tetragonal RhYBC (P4/nmm) by hybrid DFT (HSE06) => single-crystal elastic constant C33 314.3 GPa, single-crystal elastic constant C44 46.57 GPa, Poisson's ratio (Voigt–Reuss–Hill average) 0.329, aggregate compressional wave velocity VP 6.325 km s⁻¹, transverse sound velocity vt of the polycrystalline aggregate 3.193 km s⁻¹, Debye temperature (elastic) 451.9 K
YFeB2O6 (R-3) by HISS (remark: not the ground state) => lowest Γ-point phonon frequency excluding acoustic modes (imaginary reported as negative) 153.9 cm-1
SnHg2ZnS4 (I-42m) by PBEsol0+SOC => computed E_gap 1.72 eV
monoclinic HfMg2O4 (C2/m) by SCAN => formation energy -3.35 eV atom⁻¹
VAlC2 (P3m1) by PET-OMat-S (machine-learned potential) (remark: without LO-TO splitting) => highest optical phonon frequency at Γ 694 cm-1
Cs2Mg2Si2O7 (P-31m) by DFT-PBEsol => average volume per atom 12.8 Å3/atom
orthorhombic NiCdLa4O4 (Cmmm) by PET-OMat-S (machine-learned potential) => K0 53 GPa
monoclinic SiS2F5 (C2/m) by MS-B86bl (remark: doubtful: it includes the strain energy of another functional's geometry) => formation energy -1.80 eV atom⁻¹